Calculated properties

compound; symmetry; case; theory; remark; result
aqueous-phase scission of the zirconium–oxygen bond in Zr(OH)3-OZr(OH)3 (a molecular model for ZrO2) by the HF2⁻ ion; -; explicit solvation by 6 further H2O, 1 mol dm⁻³ etchant, mechanism in which the metal first coordinates the new ligand; LC-ωPBE-D3(BJ)/SMD//B3LYP-D4; "this method missed its lab check; the change with temperature is unreliable; the metal has fewer neighbors than in many solids, so may react far more easily than its film; the metal may hold too few waters; ωB97M-V's barriers on metals are below measured ones; forms with a further bridge, which can be much lower, were left out"; log10(k_Eyring/s⁻¹) per bond at 80 °C with 1 mol/L etchant 3.9
ZB gallium arsenide; -; missing Ga atom next to B replacing Ga (v_Ga–B_Ga), charge 0, spin 3/2, about Cs symmetry, nucleus: As with 4 Ga at 2.45 to 2.47 Å, 7.27 Å from the atom with the most spin, mean of 2 alike; DD-PBE0 on HSE06 geometries; "the ground state is unsure; the isotropic part lacks core polarization"; "Fermi contact hyperfine constant of ⁷⁵As 10.3 MHz; axial component T of the As-75 hyperfine tensor (A∥ = a_iso + 2T) 5.36 MHz"
reaction Hf(N(CH3)2)3(NH2)* + H* → Hf(N(CH3)2)2(NH2)* + HN(CH3)2* on Hf/N-terminated HfN(100); -; -; rev-vdW-DF2; "this method missed its lab check; a much lower path may exist"; reaction barrier referenced to the separately adsorbed reactants 2.31 eV
Cl2 adsorbed on fluorinated rutile SnO2(110), with 4.7 terminal F and 4.7 bridging F per nm²; -; coverage 0.78 per nm², intact; r2SCAN+rVV10; "not checked against measurements; the gap nearly closes, so it's sensitive to the cell and method; depends on the slab's thickness"; electronic adsorption energy ΔE_ads, exothermic negative -0.35 eV
a-InGaZnO4 terminated by OH at an areal density of 6.9 nm⁻²; -; "band of the Hf-O stretch of O bonded to Hf and two Zn (mixed with the symmetric Zn-O stretch of O bonded to Hf and two Zn; one mode per cell) at the reacting site before the step O-H* + O-HfCl3* → (O)2HfCl2* + HCl (earlier: HfCl4 binds at O-H and loses Cl as HCl), cell covering 1.2 square nanometres"; r2SCAN+rVV10; "such values missed their lab check in r2SCAN+rVV10; one small patch, and a learned potential made the glass"; "harmonic frequency ω 722 1/cm; vibrational wavenumber in the harmonic approximation with hydrogen exchanged for deuterium 724 1/cm"
wurtzite zinc oxide; P63mc; Co replacing Zn (Co_Zn), 1×10^20 uncharged defects per cm³, each with 3 unpaired electrons; PBEsol (partly with r2SCAN force constants) + T-matrix and Boltzmann transport; "the same calculation in r2SCAN missed its lab check; leaves out scattering by the defect's spin or reorientation; the change in the bonds probably reaches beyond the atoms calculated; sensitive to a small gap between the defect's levels"; "300 K lattice thermal conductivity k_⊥c 43.6 W m⁻¹ K⁻¹; phonon thermal conductivity parallel to the c-axis at room temperature 47.7 W m⁻¹ K⁻¹"
(101)-oriented alpha-cristobalite SiO2 with 4.9 Q3 Si-OH surface sites per nm²; -; "band of the Hf-Cl stretch of Cl bonded to Hf (mixed with the torsion of OH bonded to Si; one mode per cell) at the reacting site after the step O-HfCl3* + O → O-HfOCl2* + Cl (earlier: HfCl4 binds at O-H and loses Cl as HCl), cell covering 1.6 square nanometres"; DFT (PBEsol); "such values missed their lab check in r2SCAN+rVV10; the product may have lower forms; less sure, as it couples to atoms that were held"; harmonic frequency ω 337 1/cm
adsorbate-free Cu (100) facet; -; C atom (bonded to H, O and 2 C) of intact adsorbed iPrOH, θ = 0.99 nm⁻²; r2SCAN ΔSCF on r2SCAN+rVV10 geometries; not checked against measurements; "core-level C 1s binding-energy shift (relative to C bonded to H, O and 2 C in gaseous iPrOH, after adding the adsorbate-free surface's work function) -0.79 eV; initial-state part of the C 1s shift (relative to C bonded to H, O and 2 C in gaseous iPrOH, after adding the adsorbate-free surface's work function) 1.57 eV; final-state (screening) part of the C 1s shift (relative to C bonded to H, O and 2 C in gaseous iPrOH, after adding the adsorbate-free surface's work function) -2.36 eV"
amorphous ternary oxide containing indium and gallium in a mole ratio of 1 to 2; -; "O atom (bonded to 2 In and 2 Ga; 2.74 Å from the defect) at an O vacancy with one H 3.4 Å away (charge +1; as H on metal; the missing O was bonded to 1 In and 3 Ga; the metals nearest to the vacant site are Ga at 1.8 Å, Ga at 2.0 Å, Ga at 2.2 Å, In at 2.7 Å and Ga at 3.3 Å)"; HSE06 on r2SCAN geometries; "such values missed their lab check; a learned potential made the glass"; ¹⁷O quadrupole coupling C_Q (eQV_zz/h) -2.16 MHz
thermal ALD of Ir on Ir(211) from Ir(EtCp)(cod), then O2; -; doses: 10 Pa for 2 s then 100 Pa for 10 s, with 5 s purges, cod: 1,5-cyclooctadiene; a mean-field microkinetic model on r2SCAN+rVV10//rev-vdW-DF2 (worse than guessing on published processes); "this model missed its lab check; every site acts as a step edge in the model; the precursor already loosens a ligand as it lands; the model has no sink for the precursor's carbon, so any that stays limits growth; crowding rests on a rough rule; no growth of Ir, with solid C favoured; that may be false, as this functional puts deposition too far uphill"; net growth per cycle (GPC) of Ir at 100 °C 0.00 atoms/nm²
OH- and H-passivated Si(100)-2×1 with one of each per dimer, lined up on opposite sides of the dimer row; -; reaction O-H* + Zr(NMe2)4 → O-Zr(NMe2)3* + HNMe2 (first ligand exchange), calculated in a cell of 1.18 square nanometers; r2SCAN+rVV10; -; ΔE_ZPE for reactant adsorption before reaction 0.00 eV
RuCl4 + Al → RuCl3 + AlCl (all species adsorbed on Al/Ru-terminated RuAl(110)); -; -; optB88-vdW//rev-vdW-DF2; the same calculation in rev-vdW-DF2 missed its lab check; reaction barrier referenced to the separately adsorbed reactants 0.68 eV